{"formula": "silver magnesium gallium telluride AgMgGaTe₃", "sg": "Cm", "case": "temperature: 600, bands: hse06, doping: 19", "xc": "Boltzmann transport at a constant relaxation time (r2SCAN's bands fitted to HSE06's, with spin-orbit coupling)", "thermoelectric power from the band structure alone for 10¹⁹ holes/cm³ at 600 K [μV K⁻¹]": 387, "transport effective mass at a hole density of 10¹⁹ cm⁻³ and 600 K [m₀]": 0.53, "p-type complexity factor N_v*K* at 600 K and p = 10¹⁹ cm⁻³": 2.6, "peak thermoelectric power factor (PF) for holes at 600 K with a constant relaxation time of 10 fs [μW/(cm K²)]": 20.7, "peak thermoelectric power factor (PF) for holes along the most favourable axis at 600 K with a constant relaxation time of 10 fs [μW/(cm K²)]": 52.3, "p-type power factor anisotropy at 600 K (best-axis peak over worst-axis value at the same doping)": 72.0}